Task: estimate the r2SCAN+U result for LiCaUF8 (lithium calcium uranium fluoride) (space group #82) (300 K).
Answer: wavenumber below which vibrational modes carry 50% of the heat current 28 cm-1 and wavenumber below which vibrational modes carry 90% of the heat current 135 cm-1

Task: estimate the r2SCAN+rVV10 result for Sc4Te5S (space group #12) (300 K).
Answer: wavenumber below which vibrational modes carry 50% of the heat current 39 cm-1 and wavenumber below which vibrational modes carry 90% of the heat current 83 cm-1

Q: What does DFT-r2SCAN give for KYbS2 (potassium ytterbium sulfide) (space group #166) (300 K)?
A: The wavenumber below which vibrational modes carry 50% of the heat current is 65 cm-1 and the wavenumber below which vibrational modes carry 90% of the heat current is 97 cm-1.

Task: estimate the r2SCAN+U result for FeCrO3 (space group R-3) (at 600 K).
Answer: wavenumber below which vibrational modes carry 50% of the heat current 95 cm-1 and wavenumber below which vibrational modes carry 90% of the heat current 246 cm-1

Task: estimate the r2SCAN+U result for LaMn2O5 (lanthanum manganese oxide) (space group #55) (300 K).
Answer: wavenumber below which vibrational modes carry 50% of the heat current 62 cm-1 and wavenumber below which vibrational modes carry 90% of the heat current 180 cm-1

Task: estimate the DFT-r2SCAN result for BaSrMgTeO6 (space group #216) (300 K).
Answer: wavenumber below which vibrational modes carry 50% of the heat current 89 cm-1 and wavenumber below which vibrational modes carry 90% of the heat current 324 cm-1

Task: estimate the DFT-r2SCAN result for triclinic CuWO4 (600 K).
Answer: wavenumber below which vibrational modes carry 50% of the heat current 62 cm-1 and wavenumber below which vibrational modes carry 90% of the heat current 290 cm-1

Task: estimate the DFT-r2SCAN result for Mg4ZnO5 (magnesium zinc oxide) (space group #12) (300 K).
Answer: wavenumber below which vibrational modes carry 50% of the heat current 93 cm-1 and wavenumber below which vibrational modes carry 90% of the heat current 381 cm-1